First-principles data

Within HSE06 on r²SCAN geometries, an O atom (bonded to 1 In, 2 Ga and 1 Zn; 3.00 Å from the defect) at interstitial H (charge +1; as a hydroxyl; nearest metals Ga at 2.5 Å, Ga at 2.5 Å, In at 2.7 Å, In at 2.7 Å and In at 3.0 Å) in amorphous InGaZnO4 quenched at 3 K/ps (remark: such values missed their lab check; a learned potential made the glass) is found to have a quadrupole coupling C_Q of ¹⁷O of 3.54 MHz.

An O atom (bonded to 1 In and 3 Zn; 2.93 Å from the defect) at an O vacancy holding one H (charge +1; as H on metal; the missing O was bonded to 1 In and 3 Zn; nearest metals Zn at 1.9 Å, In at 1.9 Å, Zn at 2.1 Å, Zn at 2.6 Å and Zn at 3.3 Å) in amorphous In-Zn mixed oxide with a molar In-to-Zn ratio of 1:1 was studied in LAK on r²SCAN geometries (remark: such values missed their lab check; a learned potential made the glass), where its quadrupole coupling C_Q of ¹⁷O equals 1.29 MHz.

Within LAK on r²SCAN geometries, an O atom (bonded to 3 Ga; 3.61 Å from the defect) at interstitial H (charge -1; as a hydroxyl; nearest metals Ga at 2.5 Å, Ga at 2.6 Å, Ga at 2.6 Å, Ga at 2.7 Å and Ga at 3.0 Å) in Ga2O3 (amorphous) (remark: such values missed their lab check; a learned potential made the glass; metals trap two of the electrons, and in HSE06 such forms are almost never as stable as charge +1) is found to have a quadrupole coupling C_Q of ¹⁷O of 4.01 MHz.

An O atom (bonded to 1 Ga and 2 Zn; to 1 Ga and 3 Zn without the defect; 2.36 Å from the defect) at an O vacancy holding one H (charge -1; as H on metal; the missing O was bonded to 1 Ga and 3 Zn; nearest metals Ga at 1.7 Å, Zn at 2.0 Å, Zn at 2.7 Å, Zn at 3.1 Å and Zn at 3.2 Å) in a-InGaZnO (In:Ga:Zn = 1:3:6) was studied in LAK on r²SCAN geometries (remark: such values missed their lab check; a learned potential made the glass; it may ionize in a larger cell; metals trap two of the electrons, and in HSE06 such forms are almost never as stable as charge +1), where its quadrupole coupling C_Q of ¹⁷O equals 4.76 MHz.

Within HSE06 on r²SCAN geometries, an O atom (bonded to 2 In and 2 Zn; to 1 In and 3 Zn without the defect; 1.76 Å from the defect) at an O vacancy (charge +2; the missing O was bonded to 2 In and 2 Zn; nearest metals In at 2.0 Å, Zn at 2.3 Å, Zn at 2.3 Å, In at 3.0 Å and Zn at 3.4 Å) in a-InGaZnO (In:Ga:Zn = 3:1:1) (remark: such values missed their lab check; a learned potential made the glass; includes a lasting rearrangement of the glass) is found to have a quadrupole coupling C_Q of ¹⁷O of 0.78 MHz.

An O atom (bonded to 2 In, 1 Ga and 1 Zn; 2.83 Å from the defect) at an O vacancy (charge 0; the missing O was bonded to 1 In, 1 Ga and 1 Zn; nearest metals Ga at 1.4 Å, In at 1.8 Å, Zn at 2.4 Å, Zn at 3.2 Å and Zn at 3.3 Å) in amorphous In-Ga-Zn oxide (In:Ga:Zn = 1:1:2) was studied in r2SCAN meta-GGA (remark: such values missed their lab check; a learned potential made the glass), where its quadrupole coupling C_Q of ¹⁷O equals 1.34 MHz and its field-gradient asymmetry η equals 0.66.

Within LAK on r²SCAN geometries, an O atom (bonded to 4 In; to 3 In without the defect; 2.33 Å from the defect) at an O vacancy holding one H (charge -1; as H on metal; the missing O was bonded to 3 In; nearest metals In at 1.9 Å, In at 2.0 Å, In at 2.4 Å, In at 2.7 Å and Zn at 4.0 Å) in amorphous In-Zn mixed oxide with a molar In-to-Zn ratio of 5:1 (remark: such values missed their lab check; a learned potential made the glass; the structure isn't a minimum in HSE06; it may ionize in a larger cell; metals trap two of the electrons, and in HSE06 such forms are almost never as stable as charge +1; the sign means little, as η is near 1) is found to have a quadrupole coupling C_Q of ¹⁷O of 2.37 MHz.

An O atom (bonded to 2 In and 1 Ga at 1.83 to 2.15 Å) in a-InGaZnO (In:Ga:Zn = 3:1:2) (melt-quench model no. 4, without defects) was studied in r²SCAN with semicore states (remark: such values missed their lab check; a learned potential made the glass), where its quadrupole coupling C_Q of ¹⁷O equals 5.52 MHz.